At the LAK on r2SCAN geometries level, an O atom (neighbours Ga at 1.86 Å (which has 4 O), Ga at 1.88 Å (4 O), Zn at 2.00 Å (3 O); 3.09 Å from the defect) at an O vacancy holding one H (charge 0; as H on metal; the missing O was bonded to 1 Ga and 2 Zn; nearest metals Zn at 1.8 Å, Ga at 1.9 Å, Zn at 2.0 Å, Zn at 2.7 Å and Zn at 3.3 Å) in glassy InGaZnO$_{4}$ (remark: not checked against measurements; a learned potential made the glass; it may ionize in a larger cell; this form is never the stable one in HSE06) shows a Fermi contact coupling A$_{iso}$ of ¹⁷O of -34.1 MHz, a smallest-magnitude principal value of the ¹⁷O hyperfine tensor of -26.2 MHz, an intermediate-magnitude ¹⁷O A-tensor principal component of -26.4 MHz and a largest-magnitude principal component of the oxygen-17 hyperfine interaction of -49.6 MHz.